Computed values

1. one N atom on free-standing monolayer H-phase MoS2 with the closest cross-face pair of S vacancies: rev-vdW-DF2 on r2SCAN+rVV10 geometries (remark: r2SCAN+rVV10 missed the one such barrier measured; bonds of the sheet break open; only between two bound sites, not for getting free; leaving the opening costs more; partly strain, at r2SCAN+rVV10's lattice constant) barrier height for translocation through the sheet starting from where it lands 0.30 eV
2. one Sn atom on free-standing monolayer 1H-MoS2 with Re in place of one Mo: rev-vdW-DF2 on r2SCAN+rVV10 geometries (remark: not checked against measurements; a trap on the path costs more to leave) cross-layer diffusion barrier starting at the landing site 5.23 eV